Calculated properties

m-HfO₂, W-Sn pair (WHf–SnHf) | HSE06 hybrid DFT | E_bind for (Sn_Hf–W_Hf)²⁺ formed from Sn_Hf⁰ + W_Hf²⁺ (isolated defects minus complex) 0.25 eV | E_bind for (Sn_Hf–W_Hf)⁺ formed from Sn_Hf⁰ + W_Hf⁺ (isolated defects minus complex) 0.11 eV | E_bind for (Sn_Hf–W_Hf)⁰ formed from Sn_Hf⁰ + W_Hf⁰ (isolated defects minus complex) 0.05 eV | E_bind for (Sn_Hf–W_Hf)²⁻ formed from Sn_Hf²⁻ + W_Hf⁰ (isolated defects minus complex) 0.15 eV | E_bind for (Sn_Hf–W_Hf)³⁻ formed from Sn_Hf²⁻ + W_Hf⁻ (isolated defects minus complex) -0.38 eV